DFT results

Task: estimate the HSE result for InGa3O6 (space group P-1) (remark: or more).
Answer: least vertical distance from the electrons' band to the next, near its edge, in HSE06 3 eV